r2SCAN+rVV10 gives ZrH2(101) grown on cubic LaAlO3(110) (remark: this method failed a lab check: work of separation) an ideal work of separation of 1.59 J m-2.

r2SCAN+rVV10 predicts that Nb2Se(001) grown on Ge2As2Te5(0001) (remark: this method failed a lab check: work of separation) has an ideal work of separation of 0.62 J m-2.

r2SCAN+rVV10 predicts that Fd-3m HfW2(110) on Pnnm FeP2(010) (remark: this method failed a lab check: work of separation) has an ideal work of separation of 4.11 J m-2.

r2SCAN+rVV10 predicts that Ta2C(01-11) grown on CaF2(110) (remark: this method failed a lab check: work of separation) has an ideal work of separation of 1.01 J m-2.

r2SCAN+rVV10 gives WN(0001) grown on In6S7(001) (remark: this method failed a lab check: work of separation) an ideal work of separation of 2.17 J m-2.

r2SCAN+rVV10 gives R3m BaTiO3(11-20) on P-4m2 InGaSb2(100) [zincblende (110)] an ideal work of separation of 0.57 J m-2, a shortest interfacial contact distance of 1.86 Å and an interfacial dipole energy of -0.17 eV.

r2SCAN+rVV10 gives Mo(110) on Ga-terminated Ti2GaC(0001) an ideal work of separation of 4.09 J m-2, an interfacial work of adhesion (bounded above by 2γ of the metal) of 4.09 J m-2, a contact angle of 78 degrees and a separation between the metal and substrate slabs of 2.20 Å.

r2SCAN+rVV10 gives δ-NbN(100) grown on CuTe(001) an ideal work of separation of 1.11 J m-2, a shortest interfacial contact distance of 2.99 Å and a contact potential V_c of -1.63 eV.

r2SCAN+rVV10 gives Cu3Au(111) on layered boron nitride-type BN(0001) (remark: this method failed its lab check) an ideal work of separation of 0.47 J m-2, an interfacial work of adhesion (bounded above by 2γ of the metal) of 0.47 J m-2 and a contact angle of 135 degrees.

r2SCAN+rVV10 gives Pmmn Cu3Sn(100) on P-3m1 HfS2(0001) (remark: this method failed a lab check: work of separation) an ideal work of separation of 0.37 J m-2.

r2SCAN+rVV10 predicts that Zr(0001) grown on CuInSe2(101) (remark: this method failed a lab check: work of separation) has an ideal work of separation of 2.79 J m-2.

r2SCAN+rVV10 gives PbS(100) grown on Cu2HgSiSe4(010) an ideal work of separation of 0.33 J m-2, a shortest interfacial contact distance of 3.19 Å and an interfacial dipole energy of 0.05 eV.

r2SCAN+rVV10 predicts that Ni2In3(01-11) grown on SrTiO3(110) (remark: this method failed a lab check: work of separation) has an ideal work of separation of 0.77 J m-2.

r2SCAN+rVV10 predicts that hexagonal MoS2(0001) grown on BaF2(111) has an ideal work of separation of 0.26 J m-2, a shortest interfacial contact distance of 2.93 Å and an interfacial dipole energy of 0.20 eV.

r2SCAN+rVV10 predicts that Pnnm RuSb2(101) on P4/mmm K2PdCl4(001) has an ideal work of separation of 0.40 J m-2, a shortest interfacial contact distance of 2.51 Å and an interfacial dipole energy of 1.93 eV.

r2SCAN+rVV10 gives Ccce AuSn4(010) on P213 FeSi(100) (remark: this method failed a lab check: work of separation) an ideal work of separation of 2.16 J m-2.

r2SCAN+rVV10 gives tetragonal YSi2(103) grown on SrCN2(01-12) (remark: this method failed a lab check: work of separation) an ideal work of separation of 0.57 J m-2.

r2SCAN+rVV10 predicts that In(101) on YF3(001) (remark: this method failed a lab check: a work of adhesion's change between two substrates) has an ideal work of separation of 0.42 J m-2, an interfacial work of adhesion (bounded above by 2γ of the metal) of 0.42 J m-2 and a contact angle of 101 degrees.

r2SCAN+rVV10 gives Ce(001) on WB(112) an ideal work of separation of 3.47 J m-2, an interfacial work of adhesion (bounded above by 2γ of the metal) of 2.92 J m-2, a contact angle of 0 degrees and a separation between the metal and substrate slabs of 2.16 Å.

r2SCAN+rVV10 predicts that OsSb2(010) grown on tetragonal GeO2(110) has an ideal work of separation of 0.48 J m-2, a shortest interfacial contact distance of 2.10 Å and an interfacial dipole energy of -1.11 eV.

r2SCAN+rVV10 predicts that ZrMo2(100) grown on LaSn3(100) has an ideal work of separation of 3.44 J m-2, a shortest interfacial contact distance of 2.75 Å and a contact potential V_c of -1.03 eV.

r2SCAN+rVV10 predicts that I4/mcm BaTe2(112) on R3m BaTiO3(11-20) has an ideal work of separation of 0.97 J m-2, a shortest interfacial contact distance of 2.49 Å and an interfacial dipole energy of 0.03 eV.

r2SCAN+rVV10 gives P-31m Ta2N(0001) on P63/mmc V2AlC(0001) an ideal work of separation of 5.80 J m-2, a shortest interfacial contact distance of 2.55 Å and a contact potential V_c of 0.11 eV.

r2SCAN+rVV10 predicts that fcc Co(111) grown on Mo(111) has an ideal work of separation of 4.14 J m-2, a shortest interfacial contact distance of 2.42 Å and a contact potential V_c of 0.99 eV.